Simulation summary

monoclinic C$_4$H$_{16}$In$_2$N$_2$Sb$_2$Se$_7$ (C2/c, monoclinic) by r2SCAN+rVV10 shifted to the HSE06 gap => refractive index extrapolated to infinite wavelength 2.28, ε$_∞$ 5.22, RI at 589 nm 2.45, static electronic birefringence 0.200, birefringence Δn at 589 nm 0.264, Abbe number (ν$_d$) 9.8
tetragonal GdTbZn$_2$As$_2$O$_2$ (P4mm, tetragonal) by r2SCAN shifted to the HSE06 gap (remark: 4f levels left out) => calculated onset–gap separation (E$_{onset}$ − E$_{gap}$) 0.59 eV, direct absorption edge (α = 10 μm⁻¹) 2.74 eV, optical absorption coefficient for vertical transitions at a wavelength of 589 nm 0.21 per μm, photovoltaic efficiency limit of a 0.5 μm film from direct optical transitions 13.3 %
hexagonal Hf$_4$N$_3$S (P6$_3$/mmc, hexagonal) by r2SCAN => interband part of Im ε(ω) at a photon energy of 3 eV 4.2, interband part of Im ε(ω) at a photon energy of 5 eV 5.1
triclinic C$_{32}$H$_{28}$Co$_3$N$_6$O$_{10}$ (P$\bar{1}$, triclinic) by r2SCAN+rVV10 => elastic modulus c$_{24}$ -6.8 GPa, elastic modulus c$_{25}$ -2.4 GPa, elastic modulus c$_{26}$ -3.9 GPa, elastic modulus c$_{34}$ -0.7 GPa, elastic modulus c$_{35}$ -6.5 GPa, elastic modulus c$_{36}$ -1.8 GPa
monoclinic CdH$_3$SI$_3$ (Pm, monoclinic) by r2SCAN+rVV10 shifted to the HSE06 gap => refractive index extrapolated to infinite wavelength 2.00, ε$_∞$ 4.02, RI at 589 nm 2.09, static electronic birefringence 0.125, birefringence Δn at 589 nm 0.149, Abbe number (ν$_d$) 15
tetragonal CoPt$_2$Zn (P4/mmm, tetragonal) by r2SCAN => average Bader volume of Co 10.0 Å³, average Bader volume of Pt 17.5 Å³, average Bader volume of Zn 10.1 Å³
hexagonal VMnP (P$\bar{6}$2m, hexagonal) by r2SCAN => minimum manganese–phosphorus bond distance d$_{min}$ 2.29 Å, minimum vanadium–phosphorus bond distance d$_{min}$ 2.50 Å
orthorhombic LaZr$_2$F$_{11}$ (Ibam, orthorhombic) by r2SCAN shifted to the HSE06 gap => n$_a$(589 nm) 1.51, refractive index n along [010] at λ = 589 nm 1.52, refractive index n$_c$ at 589 nm 1.50
monoclinic CdVI$_4$ (C2/m, monoclinic) by r2SCAN+U+rVV10 => minimum vanadium–iodine bond distance d$_{min}$ 2.87 Å, minimum cadmium–iodine bond distance d$_{min}$ 2.97 Å
monoclinic PbSe (Cm, monoclinic) by r2SCAN+rVV10 => elastic modulus c$_{44}$ 14.8 GPa, elastic modulus c$_{55}$ 18.6 GPa, elastic modulus c$_{66}$ 3.5 GPa, elastic modulus c$_{15}$ 5.6 GPa, elastic modulus c$_{25}$ 0.8 GPa, elastic modulus c$_{35}$ -0.6 GPa
triclinic C$_{10}$H$_7$Br$_2$NO$_3$S (P$\bar{1}$, triclinic) by r2SCAN+rVV10 => conduction-band density-of-states effective mass 6.4 m₀, effective DOS N$_c$ (T = 300 K) 4.1e+20 cm^-3, energy of the next conduction band above the lowest one 0.02 eV, hole effective mass m$_h$* 5.6 m₀, effective hole mass for density of states calculations 7.1 m₀, effective DOS N$_v$ (T = 300 K) 4.7e+20 cm^-3
orthorhombic LaAu (Pnma, orthorhombic) by r2SCAN => formation energy -0.90 eV/atom